First-principles data

* diamond cubic silicon, aluminum substitutional adjacent to an arsenic substitutional, charge 0, atom: Al with 3 Si at 2.41 Å and 1 As at 2.48 Å, part of the defect: HSE06 ΔSCF on r²SCAN geometries (remark: such values missed their lab check, which had only other elements; one k-point can split like atoms by about 0.3 eV) Al 2p binding energy minus that of aluminum substituting for silicon in charge state -1 0.83 eV
* gas-phase ion-pair dissociation e⁻ + CF3CH2OH → CF2CH2OH⁺ + F⁻ + e⁻, parent molecule: 2,2,2-trifluoroethanol: PBE0-D3(BJ)//ωB97X-D3(BJ) (remark: not checked against measurements) thermodynamic energy threshold E_thr at 0 K 9.91 eV
* gas-phase dissociative electron attachment e⁻ + AsH(tBu) → AsH + tBu⁻: CCSD(T)//ωB97X-D3(BJ) (remark: not checked against measurements) thermodynamic energy threshold E_thr at 0 K 2.23 eV
* cadmium–platinum neutral-atom pair in isolation, pair energy minus the sum of the isolated-atom energies, lowest state found: scalar-relativistic ωB97M-V (remark: not checked against measurements; lacks spin-orbit coupling, which matters here) interaction energy ΔE_int at 1.8 Å 7.596 eV, interaction energy ΔE_int at 2 Å 1.806 eV, interaction energy ΔE_int at 2.2 Å -0.415 eV, interaction energy ΔE_int at 2.4 Å -1.067 eV
* gaseous AlH2(tBu), name: (tert-butyl)dihydridoaluminium: r²SCAN-D4//ωB97X-D3(BJ) adiabatic ionization energy (AIE) 7.78 eV
* gaseous Ga2(mmp)2Cl4 in the saturated vapor over solid Ga2(mmp)2Cl4, molecular crystal, space group P21/c, 2 formula units per primitive cell: PBE0-D4//rev-vdW-DF2 (remark: the same calculation in rev-vdW-DF2 missed its lab check on differences between like compounds; melting and decomposition are ignored; this method overstates metal-organics' vapor pressures, on average over tenfold) molar fraction at a saturation vapour pressure of 1 Torr 1
* amorphous In-Ga-Zn-O (In:Ga:Zn = 4:1:1), O atom (bonded to 3 In and 1 Zn at 1.91 to 2.22 Å), no defects, quench #1: LAK on r²SCAN geometries (remark: such values missed their lab check; a learned potential made the glass) C_Q(¹⁷O) -2.18 MHz
* Ga,F-codoped t-ZrO2 (P42/nmc) with 6.25% Ga on the cation sublattice and 3.12% F on the anion sublattice, relaxed lattice parameters and positions (zero stress), one Zr30Ga2O62F2 SQS, no configurational averaging: r²SCAN+rVV10 mean Bader net atomic charge on gallium 2.00 e, mean Bader net atomic charge on zirconium 2.70 e, mean Bader net atomic charge on oxygen -1.34 e, mean Bader net atomic charge on fluorine -0.81 e
* gas-phase dissociative electron attachment e⁻ + GaCl2(dmp) → GaCl2 + dmp⁻, dmp: 3-dimethylaminopropyl: r²SCAN-D4//ωB97X-D3(BJ) (remark: not checked against measurements) thermodynamic energy threshold E_thr at 0 K 4.03 eV
* amorphous TiO2 with 4.1 OH per nm², reaction O-H* + TiCl4 → O-TiCl3* + HCl at a full inhibitor layer of butanethiol (bound by BuSH + OH* → C4H9S* + H2O; 2.7 per nm²), 1.46 nm² cell, gas at 10 Pa: transition-state theory on HSE06-D3(BJ)//r²SCAN+rVV10 (remark: not checked against measurements; an unconfirmed saddle; one patch of a glass that a learned potential made; the separated products may be too high; with estimated vibrations) log10(net TOF / s⁻¹) at 150 °C, without competing reactions 1.9, log10(net TOF / s⁻¹) at 250 °C, without competing reactions 3.8, log10(net TOF / s⁻¹) at 350 °C, without competing reactions 4.2
* amorphous In-Ga-Zn oxide (In:Ga:Zn = 1:1:2), O atom (bonded to 1 In, 1 Ga and 1 Zn at 1.83 to 2.11 Å), defect-free, quenched sample 3: HSE06 on r²SCAN geometries (remark: such values missed their lab check; a learned potential made the glass) C_Q(¹⁷O) -2.56 MHz
* gaseous SnMe3(dmae)⁻, doublet, anion of: (2-dimethylaminoethoxo)trimethyltin: ωB97X-D3(BJ) (remark: the ion is at best metastable) min ∠C-Sn-N 86 °, widest angle at tin between Sn–C and Sn–N bonds 150 °, min ∠C-Sn-O 89 °, widest angle at tin between Sn–C and Sn–O bonds 167 °, ∠N–Sn–O 23 °